Simulation summary

compound & space group & system & functional & heat of solution of thorium on the zirconium sublattice [eV] & ΔH_sol(Th on Zr site) at saturation [eV] & misfit volume of substitutional thorium on the zirconium sublattice [Å^3] \\
\hline
Zr8N5 & P-4m2 & thorium dissolved at low concentration & r²SCAN & 1.07 & 1.07 & 9.9 \\